PBEsol predicts that polar orthorhombic (Pca21) HfO2 with Ti on 9.38% of the cation sites (stress-free, one quasi-random Hf29Ti3O64 cell, uniform polarization reversal with oxygen crossing the cation planes, through Pbcm) (remark: not checked against measurements) has a switching barrier of 147.0 meV per formula unit, an energy of the reversed state relative to the start, with the dopants left in place of 0.2 meV per formula unit and a spontaneous polarization (half the charge switched along c) of 70.0 μC/cm².

r2SCAN predicts that polar orthorhombic (Pca21) HfO2 with Al on 3.12% of the cation sites, Gd on 3.12% of the cation sites and compensating vacancies on 1.56% of the O sites (stress-free, one quasi-random Hf30AlGdO63 cell, uniform polarization reversal through the tetragonal structure) (remark: not checked against measurements; the tetragonal structure is distorted) has a switching barrier of 53.0 meV per formula unit, an energy of the reversed state relative to the start, with the dopants left in place of 10.6 meV per formula unit and a spontaneous polarization (half the charge switched along c) of 45.8 μC/cm².

LDA predicts that yttrium-doped Hf0.5Zr0.5O2 in the polar Pca2_1 phase, Y on 6.25% of cation sites with compensating V_O on 1.56% of O sites (film orientation (001), biaxial strain +2%, one Hf15Zr15Y2O63 SQS, switching path: uniform, via Pbcm, oxygen through the cation planes) (remark: not checked against measurements) has a switching barrier of 143.0 meV per formula unit, an energy of the reversed state relative to the start, with the dopants left in place of 3.7 meV per formula unit and a spontaneous polarization (half the charge switched along c) of 67.1 μC/cm².

LDA predicts that polar orthorhombic (Pca21) HfO2 with Al on 6.25% of the cation sites and compensating vacancies on 1.56% of the O sites ((111) film at -2% biaxial strain, one quasi-random Hf30Al2O63 cell, uniform polarization reversal with the polar and spacer layers swapping roles) (remark: not checked against measurements; the polar phase is strongly distorted; the saddle didn't fully converge) has a switching barrier of 31.3 meV per formula unit.

PBEsol predicts that polar orthorhombic (Pca21) ZrO2 with Ba on 3.12% of the cation sites and compensating vacancies on 1.56% of the O sites ((001) film at +2% biaxial strain, one quasi-random Zr31BaO63 cell, lowest unconstrained path found for polarization reversal in 32 formula units) (remark: not checked against measurements; the path passes a structure below both polar states; its saddle is one of uniform reversal) has a switching barrier of 19.3 meV per formula unit.

PBEsol gives Pca2_1 HfO2:(Gd,Sc) with 6.25% Gd and 6.25% Sc on the cation sublattice and 3.12% charge-compensating V_O on the O sublattice (stress-free, single Hf28Gd2Sc2O62 special quasirandom structure, lowest-barrier path found without constraints for polarization reversal in 32 formula units) (remark: not checked against measurements) a switching barrier of 34.6 meV per formula unit.

HSE06 on r2SCAN+rVV10 geometries gives Pca2₁ HfO2 with Al on 3.12% and Nb on 3.12% of the cation sites (zero stress, single Hf30AlNbO64 SQS cell, homogeneous polarization switching with polar and spacer layers interchanged) (remark: not checked against measurements; may be too low, as this method's own top may lie elsewhere) a switching barrier of 25.7 meV per formula unit.

LDA gives gallium-doped wurtzite Al0.67Sc0.33N (16.7% of cation sites) (no applied stress, one quasirandom Al24Sc16Ga8N48 supercell, single-domain homogeneous reversal by way of the h-BN-type structure) (remark: not checked against measurements) a switching barrier of 83.5 meV per formula unit and an energy of the reversed state relative to the start, with the dopants left in place of 2.1 meV per formula unit.

r2SCAN+rVV10 gives polar orthorhombic (Pca21) ZrO2 with Ge on 6.25% of the cation sites ((001) film at +1% biaxial strain, one quasi-random Zr30Ge2O64 cell, uniform polarization reversal with the polar and spacer layers swapping roles) (remark: not checked against measurements) a switching barrier of 12.1 meV per formula unit, an energy of the reversed state relative to the start, with the dopants left in place of 0.0 meV per formula unit and a spontaneous polarization (half the charge switched along c) of 38.7 μC/cm².

PBEsol gives Mg/Hf co-substituted wurtzite AlN with cation-site fractions of 8.33% Mg and 8.33% Hf (stress-free, single Al40Mg4Hf4N48 special quasirandom structure, lowest-barrier path found without constraints for polarization reversal in 48 formula units) (remark: not checked against measurements) a switching barrier of 81.0 meV per formula unit.

PBEsol gives lutetium-doped Hf0.5Zr0.5O2 in the polar Pca2_1 phase, Lu on 12.5% of cation sites with compensating V_O on 3.12% of O sites (stress-free, one Hf14Zr14Lu4O62 SQS, homogeneous ferroelectric reversal, oxygen shifting across the cation planes via the Pbcm phase) (remark: not checked against measurements) a switching barrier of 166.0 meV per formula unit, an energy of the reversed state relative to the start, with the dopants left in place of 13.8 meV per formula unit and a spontaneous polarization (half the charge switched along c) of 70.4 μC/cm².

HSE06 on r2SCAN+rVV10 geometries gives polar orthorhombic (space group No. 29, Pca2_1) HfO2 containing V on 12.5% of cation sites and compensating cation-site vacancies on 3.12% of cation sites (fully relaxed, one Hf27V4O64 SQS, uniform switching through the tetragonal P4_2/nmc structure) (remark: not checked against measurements; the tetragonal structure is distorted) a switching barrier of 85.9 meV per formula unit.

LDA predicts that Ca/V co-substituted wurtzite AlN with cation-site fractions of 4.17% Ca and 2.08% V (stress-free, single Al45Ca2VN48 special quasirandom structure, lowest-barrier path found without constraints for polarization reversal in 48 formula units) (remark: not checked against measurements) has a switching barrier of 87.6 meV per formula unit.

LDA predicts that polar orthorhombic HfO2 (space group Pca2₁) (0% biaxially strained (101) film, homogeneous polarization reversal, O ions traversing the metal planes, Pbcm path) (remark: not checked against measurements) has a switching barrier of 172.4 meV per formula unit and a spontaneous polarization (half the charge switched along c) of 67.4 μC/cm².

PBEsol gives magnesium-doped Hf0.5Zr0.5O2 in the polar Pca2_1 phase, Mg on 3.12% of cation sites with compensating V_O on 1.56% of O sites ((111)-oriented film at 0% epitaxial strain, biaxial, one Zr16Hf15MgO63 special quasirandom structure, uniform switching in which polar layers become spacers and vice versa) (remark: not checked against measurements) a switching barrier of 55.3 meV per formula unit, an energy of the reversed state relative to the start, with the dopants left in place of 18.7 meV per formula unit and a spontaneous polarization (half the charge switched along c) of 50.7 μC/cm².

PBEsol gives scandium-doped Hf0.5Zr0.5O2 in the polar Pca2_1 phase, Sc on 6.25% of cation sites with compensating V_O on 1.56% of O sites (film orientation (001), -1% biaxial strain, single quasi-random Hf15Zr15Sc2O63 supercell, lowest unconstrained path located for switching 32 formula units) (remark: not checked against measurements; the path passes a structure below both polar states) a switching barrier of 28.8 meV per formula unit.